crystal & space group & theory & result \\
\hline
Ba2Pd4In3Bi & P-4m2 & r2SCAN & interband contribution to ε_2 at 3 eV 6.3; interband contribution to ε_2 at 5 eV 5.0 \\
TmBi2O4Cl & P4/mmm, no. 123 & r2SCAN & E(VB) − E(VB−1) 0.69 eV \\
Ba4NpZr3O12 & Im-3m, no. 229 & r2SCAN+U & n(Zr 4d) per atom summed over filled states 1.8; Zr 4d-band center vs. VBM (occupied states) -4.23 eV; n(O 2p) per atom summed over filled states 5.0; O 2p-band center vs. VBM (occupied states) -3.28 eV \\
Pd2CuZn & P4/mmm, no. 123 & r2SCAN & closest Pd–Cu contact distance 2.60 Å; closest Pd–Zn contact distance 2.60 Å \\
Ta3Co4B7 & Cmcm, no. 63 & r2SCAN & μ_0M_s 0.10 T; spin polarization at the Fermi level -4 % \\
CsCd2ScBr8 & C2/m, no. 12 & r2SCAN+rVV10 shifted to the HSE06 gap & RI (long-wavelength limit) 1.87; electronic part of the relative permittivity (ε_el) 3.51; n at 589 nm 1.93; birefringence in the long-wavelength limit 0.049; birefringence value (Δn) at λ = 589 nm 0.050; Abbe value 22 \\
Fe3Rh & Fm-3m & r2SCAN & wavelength of the dip in reflectivity 410 nm; reflectance at the dip 50 % \\
Y4Zn3In & R-3m & r2SCAN & enthalpy of formation -0.45 eV/atom \\
CrCo2ZnC & P4/mmm & r2SCAN & relative change in magnetic moment per unit volumetric strain, (dM/M)/(dV/V) 1.99; B 172 GPa \\
SrZrCu4Al2 & P-6m2, no. 187 & r2SCAN & total magnetic moment per atom 0.06 μB per atom \\
Ba2CuMnAl2F14 & C2/c, no. 15 & r2SCAN+U & volume per atom 12.7 A^3/atom \\
NbNiRhCu & I-4m2, no. 119 & r2SCAN & interband contribution to ε_2 at 3 eV 23; interband contribution to ε_2 at 5 eV 9.8 \\